Calculated properties

crystal  symmetry  case  functional  electronic density of states near the Fermi level (within about 0.2 eV) [states/eV per atom]
D023 ZrAl3  I4/mmm  at 2 GPa  PBE  0.264